DFT results

* Mn2FeO4 in C2/m: r²SCAN+U magnetisation 0.61 T, spin polarisation at Fermi level 100 %; vs experiment: Mn2FeO4 (spinel): saturation moment per atom 0.221 μB
* BaLa8Ir5 in C2/m: DFT-r2SCAN magnetisation 0.009 T, spin polarisation at Fermi level 0.0 %
* CrMn3Ni12 in P4/mmm: DFT-r2SCAN magnetisation 1.32 T, spin polarisation at Fermi level 0.0 %
* La2Y2CSb2 in I4/mmm: r²SCAN+rVV10 magnetisation 0.047 T, spin polarisation at Fermi level 9 %
* Ti2Nb3Zn2 in C2/m: DFT-r2SCAN magnetisation 0.20 T, spin polarisation at Fermi level -5 %
* Sr2NiF7 in P21/c: r²SCAN+U magnetisation 0.087 T
* SrCu(CO3)2 in P-1: DFT-r2SCAN magnetisation 0.098 T
* TiTa3(PO4)6 in P1: r²SCAN+U magnetisation 0.024 T
* Rb2NaZrCl6 in Fm-3m: r²SCAN+rVV10 magnetisation 0.042 T
* YZrFe4Si4 in P4/mmm: DFT-r2SCAN magnetisation 0.79 T, spin polarisation at Fermi level -26 %
* ZnPuF6·3H2O in P-1: r²SCAN+U magnetisation 0.28 T
* Ba6Mg23In in Fm-3m: DFT-r2SCAN magnetisation 0.020 T, spin polarisation at Fermi level 11 %
* V3FeCo4 in Amm2: DFT-r2SCAN magnetisation 0.45 T, spin polarisation at Fermi level 53 %
* FeNi9Ge2 in P4/mmm: DFT-r2SCAN magnetisation 0.56 T, spin polarisation at Fermi level -57 %
* MnRu3Ga2 in Cmmm: DFT-r2SCAN magnetisation 0.37 T, spin polarisation at Fermi level 33 %
* KBiMnCl6 in P-31c: r²SCAN+U+rVV10 magnetisation 0.22 T